Calculated properties

Formula  Functional  Result
tetragonal BaTiO3 (110) on cubic PbS (100), lattice match 2  r2SCAN+rVV10  work per unit area to separate the interface into two free surfaces 0.648 J/m^2; closest atomic contact across the interface 2.34 Å; interfacial dipole -0.602 eV
cubic TiIr3 (100) on fcc Ag (100)  r2SCAN+rVV10  work per unit area to separate the interface into two free surfaces 3.28 J/m^2; closest atomic contact across the interface 2.67 Å; junction contact potential 0.751 eV
tetragonal TiSb2 (112) on rhombohedral Pt3Te4 (0001)  r2SCAN+rVV10  work per unit area to separate the interface into two free surfaces 0.724 J/m^2; closest atomic contact across the interface 2.85 Å; junction contact potential -0.263 eV
orthorhombic Sb2Se3 (100) on cubic CdTe (110)  r2SCAN+rVV10  work per unit area to separate the interface into two free surfaces 0.188 J/m^2; closest atomic contact across the interface 2.88 Å; interfacial dipole -0.178 eV
cubic MgTe2 (100) on rhombohedral MgCN2 (01-12)  r2SCAN+rVV10  work per unit area to separate the interface into two free surfaces 0.422 J/m^2; closest atomic contact across the interface 2.25 Å; interfacial dipole 1.14 eV
rhombohedral RbLaO2 (10-11) on InSe (0001) [P63/mmc]  r2SCAN+rVV10  work per unit area to separate the interface into two free surfaces 0.204 J/m^2; closest atomic contact across the interface 3.25 Å; interfacial dipole -1.22 eV
Fm-3m BaF2(111) on Pnma La2TiO5(001)  r2SCAN+rVV10  work per unit area to separate the interface into two free surfaces 1.01 J/m^2; closest atomic contact across the interface 1.99 Å; interfacial dipole 0.0736 eV
Pnma LaLuO3(100) on P-4m2 Si3Ge(210) [diamond structure (310)]  r2SCAN+rVV10  work per unit area to separate the interface into two free surfaces 1.56 J/m^2; closest atomic contact across the interface 1.70 Å; interfacial dipole -2.75 eV
cubic Si (110) on orthorhombic LiB3O5 (100)  r2SCAN+rVV10  work per unit area to separate the interface into two free surfaces 1.47 J/m^2; closest atomic contact across the interface 1.71 Å; interfacial dipole 1.77 eV
cubic NiAl (110) on tetragonal Ta2Ni (101)  r2SCAN+rVV10  work per unit area to separate the interface into two free surfaces 4.09 J/m^2; closest atomic contact across the interface 2.42 Å; junction contact potential 0.490 eV
hexagonal TaS2 (0001) on bcc W (111)  r2SCAN+rVV10  work per unit area to separate the interface into two free surfaces 2.51 J/m^2; closest atomic contact across the interface 2.29 Å; junction contact potential 1.91 eV
P42/m PdS(101) on I41/amd HfSiO4(101), fit 2  r2SCAN+rVV10  work per unit area to separate the interface into two free surfaces 0.952 J/m^2; closest atomic contact across the interface 2.08 Å; interfacial dipole 0.0224 eV